Computed values

With r²SCAN+rVV10, we obtain for the reaction AsH3(g) → AsH2* + H* (dissociative adsorption; AsH2 goes to the In atom and H to the P atom) at two top atoms that surface each other across a trough (bare In and bare P) on clean InP(110) (1.47 nm² cell) a post-reaction bond distance R(As-In) of the newly formed bond of 2.64 Å and a post-reaction bond distance R(H-P) of the newly formed bond of 1.41 Å.